First-principles data

According to r2SCAN on HSE06 geometries, the Mg–Sc complex (Mg$_{Si}$–Sc$_{Si}$) in 4H-SiC (4H polytype, charge 0, spin 3/2, on the hexagonal site of Si and the quasi-cubic site of Si, about Cs symmetry, nucleus: Mg with 4 C at 2.08 to 2.12 Å, part of the defect, 2.08 Å from the atom with the most spin) (remark: the ground state is unsure) has a quadrupole coupling eQVzz/h of ²⁵Mg of -3.74 MHz and a net spin on the atom (in its Voronoi cell) of 0.121 electrons.

According to DFT-HSE06, S on O's site in MgO (space group Fm-3m) (charge +1, spin 1/2, about D2h symmetry, nucleus: Mg with 6 O at 2.07 to 2.18 Å, 4.73 Å from the atom with the most spin, mean of 4 alike) has a quadrupole coupling eQVzz/h of ²⁵Mg of 2.21 MHz, a field-gradient asymmetry η of 0.65 and a net spin on the atom (in its Voronoi cell) of 0.001 electrons.